DFT results

r2SCAN predicts that Ca6V2N6H in R-3 has an absolute value of the nuclear quadrupole coupling constant of vanadium of 7.93 MHz, a highest V NQR frequency of 1.66 MHz, an EFG tensor eigenvalue V$_{zz}$ for N of 3.06 ×10²¹ V/m², an EFG asymmetry (N) of 0.74, an absolute value of the nuclear quadrupole coupling constant of nitrogen of 1.51 MHz and a highest N NQR frequency of 1.41 MHz.
r2SCAN+rVV10 shifted to the HSE06 gap gives BrCdF in P2$_1$/m a photon energy at which the direct absorption coefficient reaches 1 μm⁻¹ of 3.95 eV, a theoretical excess of the optical onset over the energy gap of 0.18 eV, a photon energy at which the direct absorption coefficient reaches 10 μm⁻¹ of 5.22 eV, a linear absorption coefficient (direct transitions, 589 nm) of 0.00 per μm and a limiting efficiency of a 0.5-micrometre-thick solar cell based on the direct absorption spectrum of 0.2 %.